DFT results

At the PET-OMAD-S (machine-learned potential) level, β-gallium oxide ((100)-plane biaxial strain: +2%) shows a strain energy per atom of 5.810 meV per atom and an avg. in-plane stress (+ = tension) of 4.375 GPa.
According to PET-OMat-S (machine-learned potential), Ru2PtNiAl4 intermetallic (R-3m) (remark: without LO-TO splitting) has a top zone-centre optical mode of 341 cm^-1.
According to PBEsol, Zr2TiSiO8 (I-4m2) has a density of 4.628 g cm⁻³, an average nearest-neighbor distance of 1.783 angstrom, a lattice constant a of 6.706 angstrom, a lattice constant c of 6.165 angstrom and a mean Zr-site bond distance (CN = 8) of 2.213 angstrom.
At the HSE06@PBE level, As2Se3 (arsenic triselenide) (C2/m) (ε_[001] = -2%, uniaxial) (remark: doubtful: the k-points may have missed a band edge, or a crossing of bands) shows a calculated band-gap energy of 0.94 eV. Experimentally, unstrained As2Se3 (amorphous) has an optical gap of 1.76 eV (Tauc plot).
At the PBEsol level, ordered In0.4Al0.6As (C2) ((001)-plane biaxial strain: -0.5%) shows an atomic volume of 24.7 Å³/atom.
At the r2SCAN level, TiSi2C3 (I-4m2) (+2% biaxial strain in the (001) plane) shows an atomic volume of 11.5 Å³/atom.
According to PBEsol, a 2D form of TiWS2Se2 has an average nearest-neighbor distance of 2.441 angstrom, a separation of the outermost nuclei along the surface normal of 3.139 angstrom, a lattice constant a of 3.311 angstrom, a b-axis length of 5.712 angstrom and a mean W-site bond distance (CN = 6) of 2.473 angstrom.
At the r2SCAN level, aluminum bismuth scandium oxide (AlBiSc2O6) (R32) shows a harmonic average of the effective mass of holes over crystal directions of 3.903 m_e.
At the SCAN level, ordered TiGe0.5Si1.5 (Aem2) shows a N(E) within ~0.4 eV of E_F of 0.712 states/eV per atom.
At the HSE06@PBE level, ordered Mg0.5Zn0.5S0.75Se0.25 (Amm2) ((100)-plane biaxial strain: -2%) shows a calculated band-gap energy of 3.24 eV.
At the rigid-ion Morse (force field) level, periclase (magnesium oxide) ((111)-plane biaxial strain: +3%) shows a strain energy per atom of 17.06 meV per atom and an avg. in-plane stress (+ = tension) of 9.105 GPa.
According to PBE+D3(BJ), ordered InTe0.5Se0.5 (Cm) ((001)-plane biaxial strain: -1.2%) has an electron effective mass m* of 0.07 m_e.